We ran PBEsol on Ru2CuPtO8 (Immm) and found that its formation energy is -0.84 eV/atom.
We ran PET-OMat-S+D3(BJ) (machine-learned potential) on Al<sub>3</sub>InTeSe<sub>3</sub> (Cm, No. 8) and found that its formation energy is -0.51 eV/atom.
When Al<sub>5</sub>GaN<sub>5</sub>Sb (R3, No. 146) is calculated with r²SCAN+D3(BJ) (remark: doubtful: it includes the strain energy of another functional's geometry), the formation energy is -0.84 eV/atom.
When BaMg2As2O8 (R-3) is calculated with optB86b-vdW (remark: doubtful: it includes the strain energy of another functional's geometry), the formation energy is -2.31 eV/atom.
When ordered Pd<sub>3</sub>Te<sub>0.5</sub>Se<sub>1.5</sub> (R3, No. 146) is calculated with r²SCAN, the formation energy is -0.34 eV/atom.
We ran PET-MAD-S 1.6 (machine-learned potential) on ordered Ta<sub>0.5</sub>Nb<sub>0.5</sub>N (Pmm2, No. 25) and found that its formation energy is -1.33 eV/atom.
When ThK<sub>2</sub>Br<sub>6</sub> (P-31m, No. 162) is calculated with PET-OMat-S+D3(BJ) (machine-learned potential), the formation energy is -2.03 eV/atom.
We ran r²SCAN+D3(BJ)+SOC on LaZnGa (Imm2) and found that its formation energy is -0.61 eV/atom.
We ran BEEF-vdW on NaLiS2 (P-6m2) and found that its formation energy is -0.86 eV/atom.
We ran PET-OMat-S (machine-learned potential) on BeCN<sub>2</sub> (I-4m2, No. 119) and found that its formation energy is -0.53 eV/atom.
When Rb2LuInI6 (Fm-3m) is calculated with PBEsol, the formation energy is -1.35 eV/atom.
When ordered Na<sub>0.5</sub>Li<sub>1.5</sub>Te (P-4m2, No. 115) is calculated with r²SCAN, the formation energy is -1.17 eV/atom.